At the HSE level, epsilon-TaN (space group No. 189) (+1.6% biaxial strain in the (0001) plane, other dimensions held) shows a lowest optical phonon at the zone centre (negative if imaginary) of 149.9 cm⁻¹.
At the PET-OMat-S (machine-learned potential) level, Ni5Ag (space group No. 65) shows a lowest optical phonon at the zone centre (negative if imaginary) of 131.1 cm⁻¹.
According to r²SCAN, Ca6ZrO8 (space group Fm-3m) has a lowest optical phonon at the zone centre (negative if imaginary) of 120.3 cm⁻¹, a mean lattice thermal conductivity at 300 K of 7.620 W/(m K) and a mean lattice thermal conductivity at 300 K with a single isotope of each element of 7.701 W/(m K).
At the optPBE-vdW level, Mg2LaHgP3 (space group No. 194) (remark: doubtful: differences from other cells or methods may come from unequal k-meshes, smearings or other settings) shows a lowest optical phonon at the zone centre (negative if imaginary) of 19.33 cm⁻¹.
According to GGA-PBEsol, AuGaSe2 (space group No. 84) has a lowest optical phonon at the zone centre (negative if imaginary) of 41.76 cm⁻¹, a mean electronic relative permittivity of 5.855, a mean linear thermal expansion coefficient at 300 K of -3.896 10⁻⁶/K, a thermal expansion coefficient across the c axis at 300 K of -6.526 10⁻⁶/K, a thermal expansion coefficient along the c axis at 300 K of 1.364 10⁻⁶/K and a mean Grüneisen parameter at 300 K of -0.064.
At the r2SCAN+rVV10 level, SnSe (space group No. 186) (on the lattice of GeSe) shows a lowest optical phonon at the zone centre (negative if imaginary) of 33.47 cm⁻¹.
According to GGA-PBEsol, V8Ir (space group No. 139) has a lowest optical phonon at the zone centre (negative if imaginary) of 131.9 cm⁻¹.
At the PET-OMAD-S (machine-learned potential) level, Rb3NaAuICl2 (space group No. 6) (+0.75% shear strain between [100] and [010]) shows a lowest optical phonon at the zone centre (negative if imaginary) of 27.75 cm⁻¹.
At the PET-MAD-S 1.6 (machine-learned potential) level, ZrWSi (space group Ima2) shows a lowest optical phonon at the zone centre (negative if imaginary) of 112.2 cm⁻¹.
At the r²SCAN level, L12-ordered CoPt3 shows a lowest optical phonon at the zone centre (negative if imaginary) of 114.2 cm⁻¹.
According to GGA-PBEsol, VFe4AlSi2 (space group R-3m) (-1.5% biaxial strain in the (10-10) plane) has a lowest optical phonon at the zone centre (negative if imaginary) of 197.3 cm⁻¹.
At the HSE level, Ir2CuZn (space group P4mm) (+1.5% uniaxial strain along [100], other dimensions held) shows a lowest optical phonon at the zone centre (negative if imaginary) of 107.7 cm⁻¹.
According to GGA-PBEsol, Cd2PtAg (space group No. 47) has a lowest optical phonon at the zone centre (negative if imaginary) of 76.50 cm⁻¹, an electron-phonon coupling constant λ of 0.262 and an electrons' mean free path at 300 K of 18.32 nm.
According to rigid-ion Morse (force field), rutile-type ZrO2 (at 2 GPa) has a lowest optical phonon at the zone centre (negative if imaginary) of 137.3 cm⁻¹.
At the SevenNet-0 (machine-learned potential) level, InAl3AsSb3 (space group No. 160) (on the lattice of InAl3PSb3) shows a lowest optical phonon at the zone centre (negative if imaginary) of 35.49 cm⁻¹.
According to PBEsol+D3(BJ), Rb4ClBr3 (space group No. 221) (+2.4% uniaxial strain along [110], other dimensions held) has a lowest optical phonon at the zone centre (negative if imaginary) of 25.60 cm⁻¹.
According to rVV10, Sn3S5Se (space group No. 146) has a lowest optical phonon at the zone centre (negative if imaginary) of 64.45 cm⁻¹.
At the PET-OMat-S (machine-learned potential) level, BaAgIn6 (space group P4/mmm) shows a lowest optical phonon at the zone centre (negative if imaginary) of -47.33 cm⁻¹.
According to r²SCAN, ScTiAg8 (space group No. 83) has a lowest optical phonon at the zone centre (negative if imaginary) of 82.05 cm⁻¹.
According to PET-OMAD-S (machine-learned potential), CaIrGaAl (space group No. 160) has a lowest optical phonon at the zone centre (negative if imaginary) of 115.0 cm⁻¹.
According to r²SCAN, Fr2KBiH2F4 (space group No. 139) has a lowest optical phonon at the zone centre (negative if imaginary) of -30.44 cm⁻¹, a mean electronic relative permittivity of 2.885, a long-wavelength refractive index (mean over directions) of 1.698 and a birefringence (extraordinary less ordinary index) of 0.187.
According to GGA-PBEsol, ZnHgSeTe (space group No. 156) has a lowest optical phonon at the zone centre (negative if imaginary) of 20.70 cm⁻¹.
According to rVV10, Ge2S3Te (space group No. 156) has a lowest optical phonon at the zone centre (negative if imaginary) of 20.90 cm⁻¹.
At the r²SCAN level, Nb5Ti (space group No. 12) shows a lowest optical phonon at the zone centre (negative if imaginary) of 103.4 cm⁻¹.
According to PET-OMAD-S (machine-learned potential), ScPd2In2 (space group No. 164) has a lowest optical phonon at the zone centre (negative if imaginary) of 97.53 cm⁻¹.
According to GGA-PBEsol, BaMg2Cu2 (space group No. 139) has a lowest optical phonon at the zone centre (negative if imaginary) of 95.49 cm⁻¹.
According to GGA-PBEsol, HfNb2CN2 (space group No. 71) has a lowest optical phonon at the zone centre (negative if imaginary) of 47.99 cm⁻¹.
At the LDA level, LiInRuH6 (space group P312) shows a lowest optical phonon at the zone centre (negative if imaginary) of 65.31 cm⁻¹, a mean electronic relative permittivity of 5.689, a long-wavelength refractive index (mean over directions) of 2.385 and a birefringence (extraordinary less ordinary index) of -0.541.
At the PET-MAD-S 1.6 (machine-learned potential) level, V3C2Si (space group No. 194) shows a lowest optical phonon at the zone centre (negative if imaginary) of 84.13 cm⁻¹.
At the SevenNet-l3i5+D3(BJ) (machine-learned potential) level, Mg2LaTaO6 (space group R-3) shows a lowest optical phonon at the zone centre (negative if imaginary) of 67.61 cm⁻¹.
At the r²SCAN level, Zn4SeS2Te (space group No. 82) (+1% biaxial strain in the (100) plane) shows a lowest optical phonon at the zone centre (negative if imaginary) of 74.42 cm⁻¹, a mean electronic relative permittivity of 6.353 and a long-wavelength refractive index (mean over directions) of 2.521.
At the r²SCAN level, Ta8MnMo (space group No. 2) (at 5 GPa) shows a lowest optical phonon at the zone centre (negative if imaginary) of 111.6 cm⁻¹.